DFT results

ordered W0.5Mo0.5S0.5Se1.5 in #6, under uniaxial strain of +1.6% in the [010] direction, other dimensions fixed
functional: GFN1-xTB (tight binding)
remark: doubtful: it relaxed to a cell whose proportions differ from the given one's by over 8%
mh* (harmonic average over directions): 1.043 m_e
strain-induced change in total energy: 2.311 meV atom⁻¹
stress along the uniaxial loading direction (positive for tension): 2.412 GPa